Calculated properties

Formula & System & Theory & Remark & Energy required to desorb the volatile reaction product [eV] \\
\hline
amorphous SiO2 with 4.1 OH per nm² & etch step (*O)SiF3 + SF4(g) → *OSF3 + SiF4(g) (SF4 breaking the last Si-O back bond; once the site has reacted with 2 HF), at the Si that starts bonded to F at 1.56, F at 1.57, F at 1.57 and O at 1.60 Å, whose 1.60 Å bond breaks, 1.45 nm² cell & rev-vdW-DF2//r2SCAN+rVV10 & not checked against measurements; a better way to the gas may need less; one patch of a glass that a learned potential made; one site of one small amorphous model; the surface is metastable, as it has a lower form & 0.32 \\